Calculated properties

[r2SCAN] TiNb5Rh6 in Immm: R at λ = 450 nm = 54 %, R at λ = 550 nm = 56 %, R at λ = 633 nm = 60 %, R at λ = 650 nm = 60 %
[r2SCAN] Sr3Ca7 in C2/m: shear modulus = 7.4 GPa, E = 19.1 GPa, lateral contraction ratio ν = 0.29, theoretical density = 1.92 g/cm3, inverse volume compressibility = 15.5 GPa, universal anisotropic index = 3.2